DFT results

Compound & Theory & Remark & Barrier height from the separately adsorbed reactants [eV] \\
\hline
cyclo[CCH(O)CH$_{2}$CH$_{2}$CCHCHCH$_{2}$](ads) + O(ads) → cyclo[CCH(O)CH$_{2}$CH$_{2}$CCHCHCH](ads) + OH(ads) on Rh(100) & optB88-vdW//rev-vdW-DF2 & the same calculation in rev-vdW-DF2 missed its lab check & 1.12 \\